Simulation summary

B3LYP-D4/C-PCM with no outer waters predicts that the aqueous [Ga(C₃H₄N₂)₂(H₂O)₄]³⁺ ion (octahedral, singlet, ligand bound by 2 ring N, protonated at ring N ×2; ligand, in any protonation state: imidazole) has a bond length from Ga to the ligand's ring N of 1.995 Å, a shortest bond length from Ga to water of 2.047 Å and a longest bond length from Ga to water of 2.053 Å.

B3LYP-D4/C-PCM with no outer waters predicts that the aqueous [Ga(C₇H₆N₂)(H₂O)₅]³⁺ ion (octahedral, singlet, ligand bound by 1 ring N, protonated at ring N; ligand, in any protonation state: benzimidazole) has a bond length from Ga to the ligand's ring N of 1.979 Å, a shortest bond length from Ga to water of 2.016 Å and a longest bond length from Ga to water of 2.033 Å.

B3LYP-D4/C-PCM with no outer waters gives the aqueous [Ga(C₂H₃N₃)(H₂O)₅]³⁺ ion (octahedral, singlet, ligand bound by 1 ring N, protonated at ring N; ligand, in any protonation state: 1,2,4-triazole) a bond length from Ga to the ligand's ring N of 1.998 Å, a shortest bond length from Ga to water of 2.007 Å and a longest bond length from Ga to water of 2.023 Å.

B3LYP-D4/C-PCM with no outer waters gives the aqueous [Ga(C₃H₄N₂)(H₂O)₅]³⁺ ion (octahedral, singlet, ligand bound by 1 ring N, protonated at ring N; ligand, in any protonation state: pyrazole) a bond length from Ga to the ligand's ring N of 1.990 Å, a shortest bond length from Ga to water of 2.001 Å and a longest bond length from Ga to water of 2.021 Å.